Computed values

the (112̄0) RbSnInCl₆ surface (space group P312) (10.6 Å film) was studied in GGA-PBEsol, where its electron affinity equals 3.71 eV.
A sheet of BaSeS (space group Cmcm) (1 layer) was studied in rev-vdW-DF2, where its electron affinity equals 3.41 eV.
The (010) surface of HgGeSe (space group P21/m) (5.9 Å film) was studied in HSE06 hybrid DFT, where its electron affinity equals 3.72 eV.
Within HSE06 hybrid DFT, the (100) CaB₂C₂ surface (space group I4/mcm) (10.7 Å film) is found to have an electron affinity of 3.58 eV.